Computed values

derived from the RPA on formation and cohesion (on r2SCAN's orbitals) run on Sn2MgO5 (C2/c) finished: random-phase approximation (RPA) formation energy E_f normalized per O atom = -3.49 eV
derived from the RPA on formation and cohesion (on r2SCAN's orbitals) run on B2O3-II finished: random-phase approximation (RPA) formation energy E_f normalized per O atom = -4.30 eV
derived from the RPA on formation and cohesion (on r2SCAN's orbitals) run on α-GaAgO2 (R-3m) finished: random-phase approximation (RPA) formation energy E_f normalized per O atom = -2.87 eV
derived from the RPA on formation and cohesion (on r2SCAN's orbitals) run on Sr7ZrB6O18 (R-3) finished: random-phase approximation (RPA) formation energy E_f normalized per O atom = -5.61 eV
derived from the RPA on formation and cohesion (on r2SCAN's orbitals) run on Pt2La2O7 (Fd-3m) finished: random-phase approximation (RPA) formation energy E_f normalized per O atom = -3.21 eV
derived from the RPA on formation and cohesion (on r2SCAN's orbitals) run on TaO (Pm-3m) finished: random-phase approximation (RPA) formation energy E_f normalized per O atom = -4.22 eV